Computed values

## KLiTe2Zn in P3m1, #156
MVS results
direction-averaged hole mass m_h (harmonic mean): 0.607 mₑ

## Sn3PtS6Se2 in P3m1
mBEEF results
remark: doubtful: it includes the strain energy of another functional's geometry
enthalpy of formation: -0.39 eV atom⁻¹